DFT results

Compound; System; Functional; Remark; Result
non-crystalline In-Zn oxide of metal composition In:Zn = 1:2; "In atom (bonded to 5 O; to 6 O without the defect; 3.16 Å from the defect) at interstitial H (charge -1; as a hydroxyl; nearest metals Zn at 2.5 Å, Zn at 2.6 Å, Zn at 2.7 Å, Zn at 2.8 Å and Zn at 2.9 Å)"; HSE06 on r2SCAN geometries; "such values missed their lab check, which had only other elements; a learned potential made the glass; it may ionize in a larger cell; metals trap two of the electrons, and in HSE06 such forms are almost never as stable as charge +1; includes a lasting rearrangement of the glass"; quadrupole coupling C_Q of ¹¹⁵In -214 MHz
non-crystalline In-Zn oxide of metal composition In:Zn = 5:1; "O atom (bonded to 4 In; 3.84 Å from the defect) at an O vacancy holding one H (charge -1; as H on metal; the missing O was bonded to 4 In; nearest metals In at 1.9 Å, In at 2.0 Å, In at 2.3 Å, In at 2.9 Å and Zn at 3.7 Å)"; r2SCAN; "not checked against measurements; a learned potential made the glass; it may ionize in a larger cell; metals trap two of the electrons, and in HSE06 such forms are almost never as stable as charge +1; without the cell's charged background, about 0.2 eV higher per unit of positive charge; with the core hole its sign may differ"; "initial-state O 1s binding-energy shift (relative to its element's mean in the defect-free film) -0.10 eV; initial-state O 1s binding-energy shift (relative to the same atom without the defect) -0.15 eV"